With r2SCAN+rVV10, we obtain for C14H12CuN2O8S2 (P-1) a formation energy of -0.39 eV/atom.

Calculations on NiPtTeO<sub>6</sub> (P4<sub>2</sub>nm) with r2SCAN+U yield a hole mass (in the ab plane) of 7.7 m_e and a hole mass (along c) of 4.9 m_e.

Calculations on La2MnScS6 (P21/c) with DFT (r2SCAN) yield an electron mass (at 5° from the normal to the ab plane) of 0.50 m_e, an electron mass (along b) of 1.3 m_e and an electron mass (at 5° from a) of 1.4 m_e.

With r2SCAN+U, we obtain for GaTiF<sub>5</sub> (C2/c) a hole mass (at 3° from the normal to the ab plane) of 0.96 m_e, a hole mass (along b) of 1.8 m_e and a hole mass (at 3° from a) of 3.0 m_e.

With DFT (r2SCAN), we obtain for Y<sub>6</sub>PaO<sub>12</sub> (R-3) a volume of 14.2 Å³/atom.

With DFT (r2SCAN), we obtain for Sc<sub>3</sub>AuZn<sub>8</sub> (R3m) an interband ε2 (0.5 eV) of 98, an interband ε2 (0.75 eV) of 69, an interband ε2 (1 eV) of 52, an interband ε2 (1.25 eV) of 37, an interband ε2 (1.5 eV) of 28 and an interband ε2 (2 eV) of 19.

With r2SCAN+rVV10 shifted to the HSE06 gap, we obtain for SrSb2F12 (P-1) an onset of direct absorption at 1 per μm of 7.38 eV, a calculated onset above band gap of 0.14 eV, an onset of direct absorption at 10 per μm of 7.85 eV, a direct absorption at 589 nm of 0.00 per μm and an efficiency of an ideal solar cell 0.5 μm thick by direct absorption of 0.0 %.

Calculations on PtAsO4 (I41md) with DFT (r2SCAN) yield a calculated band gap of 0.00 eV.

With r2SCAN+rVV10 shifted to the HSE06 gap, we obtain for CuPtCl<sub>4</sub> (C2/c) a refractive index at 589 nm (at 13° from c) of 1.77, a refractive index at 589 nm (at 21° from a) of 2.24 and a refractive index at 589 nm (along b) of 2.25.

Calculations on LaAg<sub>7</sub>Ga<sub>5</sub> (Imm2) with DFT (r2SCAN) yield a colour CIELAB (L*) of 87, a colour CIELAB (a*) of 1, a colour CIELAB (b*) of 3 and a colour CIELAB (C*) of 4.

Calculations on Sc<sub>3</sub>PdSn<sub>3</sub> (C2/m) with DFT (r2SCAN) yield an electrons per atom (filled shells, Sn 5p) of 3.1 and a band centre from the Fermi level (filled shells, Sn 5p) of -2.77 eV.

With DFT (r2SCAN), we obtain for LaCoPdGe<sub>2</sub> (I-4m2) a plasma frequency of 3.15 eV, a rms Fermi velocity of 4.31 ×10⁵ m/s, a resistivity times mean free path of 22.3 ×10⁻¹⁶ Ω m², a lowest plasma frequency of 2.66 eV, a highest plasma frequency of 3.94 eV and a resistivity times mean free path along best axis of 14.7 ×10⁻¹⁶ Ω m².

With DFT (r2SCAN), we obtain for ordered Zn<sub>2</sub>Zr<sub>0.5</sub>Ti<sub>0.5</sub>O<sub>4</sub> (C2/m) an electron density of states mass of 1.1 m_e, an effective density of conduction states at 300 K of 3e+19 per cm³, a distance to the next conduction band of 0.51 eV, a hole mass of 1.5 m_e, a hole density of states mass of 1.9 m_e and an effective density of valence states at 300 K of 6.4e+19 per cm³.

With r2SCAN+U, we obtain for CaCoRuO<sub>6</sub> (P312) an electrons per atom (filled shells, Co 3d) of 7.1, a band centre from the valence band top (filled shells, Co 3d) of -2.69 eV, an electrons per atom (filled shells, Ru 4d) of 5.3, a band centre from the valence band top (filled shells, Ru 4d) of -5.27 eV, an electrons per atom (filled shells, O 2p) of 4.8 and a band centre from the valence band top (filled shells, O 2p) of -3.32 eV.

Calculations on La<sub>2</sub>NiGa<sub>2</sub> (C2/m) with DFT (r2SCAN) yield an electrons per atom (filled shells, La 5d) of 2.1, a band centre from the Fermi level (filled shells, La 5d) of -1.92 eV, an electrons per atom (filled shells, La 4f) of 0.2, a band centre from the Fermi level (filled shells, La 4f) of -1.27 eV, an electrons per atom (filled shells, Ni 3d) of 8.8 and a band centre from the Fermi level (filled shells, Ni 3d) of -1.94 eV.

With DFT (r2SCAN), we obtain for KAc<sub>4</sub>F<sub>13</sub> (I-4) a field gradient Vzz (K) of -1.28 ×10²¹ V/m², a field gradient's asymmetry (K) of 0.00, a quadrupole coupling size (K) of 1.87 MHz, a highest NQR line (K) of 0.934 MHz, a field gradient Vzz (Ac) of 20.5 ×10²¹ V/m² and a field gradient's asymmetry (Ac) of 0.97.